Simulation summary

Mg2Zn5S6Se (R3m) / DFT (LDA) / electron band mass 0.16 m₀
Cd2HgTe3 (I-4m2), -2.4% biaxial strain in the (001) plane, other dimensions held / HSE06@PBE (remark: doubtful: the k-mesh, or the interpolation on it, may be too coarse) / theoretical band gap 1.06 eV